With r2SCAN on r2SCAN+rVV10 geometries, we obtain for a surface Al atom (bonded to 5 O, and to O of the adsorbate; 1.7 Å below the adsorbate-free surface's top heavy atom) beside intact adsorbed acetic acid on hydroxylated α-Al2O3(1-102), with 4.1 terminal OH and 4.1 bridging OH per nm² (coverage 0.82 per nm²) (remark: a bond of the surface opens) a Bader atomic charge q(Al) in the electronic ground state of 2.51 e and a Bader charge of Al with the core hole (hole charge included) of 2.96 e.